Calculated properties

A surface Zr atom (bonded to 6 O, and to C of the adsorbate; 0.7 Å below the adsorbate-free surface's top heavy atom; one of 2 alike) beside the adsorbed product of the step ZnEt* → Zn* + Et* (earlier: ZnEt2 dissociates at its bond to Et) on pristine (1̄11) facet of m-ZrO₂ (θ = 0.75 nm⁻²) was studied in HSE06 ΔSCF on r2SCAN+rVV10 geometries (remark: its lab check passed, but had no case like this; its calibration, in a metal, may not carry over; the product may have lower forms; less sure for a transition metal in a compound), where its Zr 3d5/2 binding energy (referenced to the vacuum level of the adsorbate-free surface, calibrated to one measured line) equals 186.24 eV.